Q: What does transition-state theory on HSE06-D3(BJ)//r2SCAN+rVV10 give for the reaction [CO2]H* + RuO4 → [CO2]ORuO2(OH)* at a full inhibitor layer of HCOOH (bound by HCOOH + OH* → CHO2* + H2O; 4.1 per nm²) on amorphous SiO$_{2}$ with 4.1×10¹⁴ OH/cm² (1.45 nm² cell, gas at 10 Pa) (remark: not checked against measurements; an unconfirmed saddle; one patch of a glass that a learned potential made; the slab has a lower form; with estimated vibrations)?
A: The Arrhenius parameter E$_{a}$ for the rate constant from the adsorbed state at 250 °C is 0.81 eV, the log10 of the surface reaction rate constant relative to the adsorbed state, k in s⁻¹, T = 250 °C is 3.3, the log10(k_−1/s⁻¹) for the reverse step at 250 °C is -19.7 and the log10 of the reaction probability per surface collision at 250 °C is -6.5.

Q: What does transition-state theory on ωB97M-V//r2SCAN+rVV10 give for the reaction NH2* + PhSH → SPh* + NH3 (PhSH = benzenethiol) on non-crystalline Si$_{3}$N$_{4}$ with 4.3 surface NH$_{2}$ and 4.3 surface NH per square nanometer (1.16 nm² cell, gas at 10 Pa) (remark: r2SCAN+rVV10 missed its lab check on sticking probabilities; a lower path may exist; its edge-sharing tetrahedra may be unusually reactive; one patch of a glass that a learned potential made; the slab has a lower form)?
A: The Arrhenius parameter E$_{a}$ for the rate constant from the adsorbed state at 250 °C is 1.08 eV, the log10 of the surface reaction rate constant relative to the adsorbed state, k in s⁻¹, T = 250 °C is 1.7, the log10(k_−1/s⁻¹) for the reverse step at 250 °C is 5.9 and the log10 of the reaction probability per surface collision at 250 °C is -8.3.